compound	case	method	remark	result
an isolated pair of neutral C and Pt atoms	lowest electronic state found, relative to the separate atoms	scalar-relativistic r2SCAN	not checked against measurements	interaction energy (0.2 Å apart) 7374.5 eV; interaction energy (0.25 Å apart) 4534.7 eV; interaction energy (0.3 Å apart) 2966.2 eV; interaction energy (0.35 Å apart) 1999.3 eV; interaction energy (0.4 Å apart) 1385.6 eV; interaction energy (0.45 Å apart) 988.6 eV
an isolated pair of neutral Ar and Zr atoms	lowest electronic state found, relative to the separate atoms	scalar-relativistic r2SCAN	not checked against measurements	interaction energy (0.6 Å apart) 770.2 eV; interaction energy (0.7 Å apart) 481.9 eV; interaction energy (0.8 Å apart) 311.0 eV; interaction energy (0.9 Å apart) 202.0 eV
single gas-phase pair of neutral Kr and Hf atoms	ΔE = E_pair − ΣE_atom, lowest electronic state identified	scalar-relativistic CCSD(T)	not checked against measurements; lacks spin-orbit coupling, which matters here	interaction energy (1.1 Å apart) 143.3 eV; interaction energy (1.2 Å apart) 96.24 eV; interaction energy (1.3 Å apart) 65.06 eV; interaction energy (1.4 Å apart) 44.63 eV; interaction energy (1.5 Å apart) 30.93 eV; interaction energy (1.6 Å apart) 21.58 eV
Ga–Ga pair (neutral atoms, isolated)	ΔE = E_pair − ΣE_atom, lowest electronic state identified	scalar-relativistic MP2	not checked against measurements	interaction energy (1.3 Å apart) 24.65 eV; interaction energy (1.4 Å apart) 15.59 eV; interaction energy (1.5 Å apart) 9.674 eV; interaction energy (1.6 Å apart) 5.759 eV; interaction energy (1.8 Å apart) 1.412 eV; interaction energy (2 Å apart) -0.464 eV